Computed values

ZrTiCuIn (space group P4mm) | r²SCAN | resistivity times mean free path along worst axis 64.6 ×10⁻¹⁶ Ω m²
WAl5 (space group R-3c) | r²SCAN | wavelength (dip in reflectance) 430 nm | reflectance (dip in reflectance) 52 %
PbRhPuO6 (space group P-31c) | r²SCAN | nearest neighbours (Rh–O) 2.02 Å | nearest neighbours (Pu–O) 2.03 Å | nearest neighbours (Pb–O) 2.50 Å
Ti2Co3Ga (space group P-3m1) | r²SCAN | nearest neighbours (Ti–Co) 2.46 Å | nearest neighbours (Co–Ga) 2.50 Å
Sr3La3ScSe8 (space group R-3m) | r2SCAN+rVV10 | electrons per atom (filled shells, La 5d) 2.0 | electrons per atom (filled shells, La 4f) 0.2 | band centre from the Fermi level (filled shells, La 4f) -3.27 eV | electrons per atom (filled shells, Sc 3d) 1.6 | electrons per atom (filled shells, Se 4p) 4.9 | band centre from the Fermi level (filled shells, Se 4p) -3.98 eV
PuRuB2 (space group Pnma) | r²SCAN | states at the Fermi level per eV per atom of its element (Pu 6d) 0.25 | states at the Fermi level per eV per atom of its element (Pu 5f) 1.28 | states at the Fermi level per eV per atom of its element (Ru 4d) 0.33 | states at the Fermi level per eV per atom of its element (B 2p) 0.071
ScHS (space group P-6m2) | HSE06 | theoretical least direct gap 1.71 eV | theoretical band gap with spin-orbit coupling 1.70 eV
Ta4BAs (space group P4/mcc) | r²SCAN | mean interband ε2 from 800 to 2500 nm 44
BaSr3Co4O12 (space group P1) | r2SCAN+U | electron mass (at 17° from a) 6.6 m_e | electron mass (at 16° from b) 12 m_e | electron mass (at 16° from [111]) 20 m_e
BaPd2InSn (space group P4/nmm) | r²SCAN | electrons per atom (filled shells, Ba 5p) 6.0 | band centre from the Fermi level (filled shells, Ba 5p) -13.54 eV | electrons per atom (filled shells, Pd 4d) 9.4 | band centre from the Fermi level (filled shells, Pd 4d) -2.96 eV | electrons per atom (filled shells, In 5s) 1.4 | band centre from the Fermi level (filled shells, In 5s) -5.51 eV
Cr2MnFeN (space group P4/mmm) | r²SCAN | theoretical band gap 0.00 eV
Y3CuAg2 (space group P4/mmm) | r²SCAN | mean Bader basin volume (Y) 17.1 Å³ | mean Bader basin volume (Cu) 26.0 Å³ | mean Bader basin volume (Ag) 29.8 Å³
Sc2Mn12GaGe11 (space group P-6m2) | r²SCAN | mean Bader basin volume (Sc) 10.9 Å³ | mean Bader basin volume (Mn) 11.7 Å³ | mean Bader basin volume (Ga) 14.6 Å³ | mean Bader basin volume (Ge) 17.6 Å³
Y2FePt4Ge3 (space group P-4m2) | r²SCAN | mean Bader charge (Y) 1.83 e | mean Bader charge (Fe) 0.59 e | mean Bader charge (Pt) -1.25 e | mean Bader charge (Ge) 0.25 e
LaCuZn (space group Pmma) | r²SCAN | mean Bader basin volume (La) 23.2 Å³ | mean Bader basin volume (Cu) 20.0 Å³ | mean Bader basin volume (Zn) 21.6 Å³
Ta2NbMo3 (space group P4/mmm) | r²SCAN | theoretical band gap 0.00 eV
YZn3Ga2 (space group C2/m) | r²SCAN | resistivity times mean free path along worst axis 27.4 ×10⁻¹⁶ Ω m²
Ti2VIr (space group Ama2) | r²SCAN | largest spin moment within a sphere 0.71 μB
Ta2MoSi2 (space group P4/mbm) | r²SCAN | colour CIELAB (L*) 76 | colour CIELAB (a*) 1 | colour CIELAB (b*) 2 | colour CIELAB (C*) 2
Ag4Au4In (space group I4/mmm) | r²SCAN | states at the Fermi level 0.25 per eV per atom
Mn3Pd4Ag (space group Pmmm) | r2SCAN + spin-orbit coupling | orbital moments (spins along b, Ag) 0.007 μB | orbital moments (spins along c, Ag) 0.006 μB
C12H12ClCuN5O6 (space group P-1) | HSE06 | theoretical band gap 3.76 eV
Tl3Ca2SbO6 (space group C2/m) | r²SCAN | volume 16.1 Å³ per atom
Cs2PaI6 (space group Fm-3m) | r2SCAN+rVV10 | mean electron effective mass 8.20 electron masses
K3Pu3TeS8 (space group R-3m) | r2SCAN+rVV10 | theoretical band gap 0.77 eV
ScPt2Zn2 (space group P2_1/m) | r²SCAN | states at the Fermi level per eV per atom of its element (Sc 3d) 0.62 | states at the Fermi level per eV per atom of its element (Pt 5d) 0.18 | states at the Fermi level per eV per atom of its element (Zn 3d) 0.008
Ba2Pt3ZnGa4 (space group P-4m2) | r²SCAN | electrons per atom (filled shells, Ga 4s) 1.4 | band centre from the Fermi level (filled shells, Ga 4s) -6.30 eV | electrons per atom (filled shells, Ga 4p) 2.4 | band centre from the Fermi level (filled shells, Ga 4p) -3.02 eV
Cs2MgU3O12 (space group R-3m) | r²SCAN | magnetisation 0.043 T | spin polarisation at Fermi level -38 %
ZnAlMoO4 (space group Cmcm) | r2SCAN+U | shear modulus 65.3 GPa | Young's modulus 176 GPa | Poisson ratio 0.34 | density 5.31 g/cm³ | hydrostatic bulk modulus 185 GPa | universal anisotropy index 0.87
double perovskite Sr2ZnUO6 | r²SCAN | distance to the next valence band 0.00 eV
Hf3Po2 (space group I4/mmm) | r2SCAN+rVV10 | permittivity at 633 nm (ε1) 9.7 | permittivity at 633 nm (ε2) 10
C4H5BrN2S (space group Pca2_1) | r2SCAN+rVV10 | energy above hull 215 meV/atom | cohesive energy 4.47 eV/atom | density 1.94 g/cm³